First-principles data

At the r2SCAN on HSE06 geometries level, a Fe interstitial (Fe_i) in β-Si3N4 (P63/m, no. 176) (charge -2, spin 1, about Cs symmetry, nucleus: N with 4 Si at 1.80 to 1.89 Å, 2.78 Å from the atom with the most spin) (remark: in a test radical the isotropic part was over 25% off the all-electron value) shows a ¹⁴N Fermi contact hyperfine constant of -7.44 MHz and a nitrogen-14 anisotropic hyperfine parameter (A∥ − a)/2 of -0.58 MHz. According to DD-PBE0 on HSE06 geometries, the vacancy–Ge complex (VGa–GeGa) in GaN (charge -1, spin 1/2, about Cs symmetry, nucleus: N with 4 Ga at 1.94 to 1.98 Å, 2.97 Å from the atom with the most spin, mean of 2 alike) has a ¹⁴N Fermi contact hyperfine constant of 4.39 MHz, a nitrogen-14 anisotropic hyperfine parameter (A∥ − a)/2 of 2.14 MHz, an e²Qq/h (¹⁴N) of -0.07 MHz and a spin density integrated over the atom's Voronoi cell of 0.037 electrons. At the DD-PBE0 on HSE06 geometries level, an Al-on-N antisite defect (AlN) in AlN (charge 0, spin 1, about C3v symmetry, nucleus: N with 4 Al at 1.85 to 1.90 Å, 3.1 Å from the atom with the most spin, mean of 3 alike) shows a ¹⁴N Fermi contact hyperfine constant of 1.24 MHz, a nitrogen-14 anisotropic hyperfine parameter (A∥ − a)/2 of 0.40 MHz, an e²Qq/h (¹⁴N) of -0.88 MHz and a spin density integrated over the atom's Voronoi cell of 0.015 electrons.